Simulation summary

GGA-PBEsol run on NbTa2CN2 [No. 156] finished: bulk modulus = 333 GPa
GGA-PBEsol run on GaFe4W2V [No. 47] finished: bulk modulus = 250 GPa
r²SCAN run on GaFe6Ge [No. 225] finished: bulk modulus = 159 GPa
MACE-MPA-0 (machine-learned potential) run on Ni2YSiP [No. 107] finished: bulk modulus = 130 GPa
PET-MAD-S 1.6 (machine-learned potential) run on Sc6AsS5 [C2/m] finished: bulk modulus = 97 GPa
r²SCAN run on ScLu2Rb3Po6 [No. 12] finished: bulk modulus = 28 GPa
PET-OMat-S (machine-learned potential) run on Ni6Ir2Mn [No. 2] (remark: not the ground state) finished: bulk modulus = 144 GPa
GGA-PBEsol run on Sn2Ge2SeTe3 [No. 8] finished: bulk modulus = 42 GPa
HSE run on GaAlInBP4 [No. 6] finished: bulk modulus = 83 GPa
GGA-PBEsol run on GaCuBe2S4 [No. 121] finished: bulk modulus = 93 GPa
PET-OMat-S (machine-learned potential) run on AlPd5Mg2 [No. 55] finished: bulk modulus = 124 GPa
GGA-PBEsol run on PdK2S2 [No. 36] finished: bulk modulus = 36 GPa
PET-OMAD-S (machine-learned potential) run on Ru2TaGe [No. 139] finished: bulk modulus = 247 GPa
PET-OMat-S (machine-learned potential) run on ordered ZnS0.4Te0.6 [No. 119] finished: bulk modulus = 51 GPa
MACE-MPA-0 (machine-learned potential) run on MnCrVGe [No. 216] finished: bulk modulus = 173 GPa
MACE-MPA-0 (machine-learned potential) run on VTaHfC2 [No. 160] finished: bulk modulus = 221 GPa
r²SCAN run on Bi2Ag3Rb2Cs [No. 166] finished: bulk modulus = 18 GPa
SevenNet-l3i5 (machine-learned potential) run on GaInPdBa [No. 160] finished: bulk modulus = 47 GPa
GGA-PBEsol run on Mo2Nb4Si3Ge [No. 38] finished: bulk modulus = 214 GPa
SevenNet-0 (machine-learned potential) run on MoW2Ta3 [No. 65] finished: bulk modulus = 244 GPa
MEAM (force field) run on NiFe5Mn [No. 160] finished: bulk modulus = 169 GPa
r²SCAN run on KNaLi4Ag2I8 [Cm] finished: bulk modulus = 15 GPa
GGA-PBEsol run on Rh3InNa4Se8 [No. 166] finished: bulk modulus = 53 GPa
MACE-MPA-0 (machine-learned potential) run on ZrTeSe [Cm] finished: bulk modulus = 44 GPa